Computed values

Within r2SCAN ΔSCF on r2SCAN+rVV10 geometries, an I atom (bonded to 3 Ru of the surface) of reacted SiH2I2 (split into HISi (on O and Ru), H (on Ru) and I (on Ru)) on (2×2)-O/Ru(0001) (0.25 ML, hcp hollow) (coverage 0.99 per nm²) (remark: not checked against measurements; other products may be lower) is found to have a core-level I 3d5/2 binding-energy shift (relative to I bonded to Si in gaseous SiH2I2, after adding the adsorbate-free surface's work function) of -1.76 eV, an initial-state part of the I 3d5/2 shift (relative to I bonded to Si in gaseous SiH2I2, after adding the adsorbate-free surface's work function) of 1.32 eV and a final-state (screening) part of the I 3d5/2 shift (relative to I bonded to Si in gaseous SiH2I2, after adding the adsorbate-free surface's work function) of -3.08 eV.

Within PBEsol ΔSCF on r2SCAN+rVV10 geometries, an I atom (no bond to the surface; accepting 3 H bonds from O) of reacted HI (split into I (with no bond to the surface) and H (on O)) on amorphous Al2O3 with 7.2 OH per nm² (coverage 0.90 per nm²) (remark: not checked against measurements; one small patch, and a learned potential made the glass; the surface is metastable, as it has a lower form; other products may be lower) is found to have a core-level I 3d5/2 binding-energy shift (relative to I bonded to H in gaseous HI) of -3.49 eV.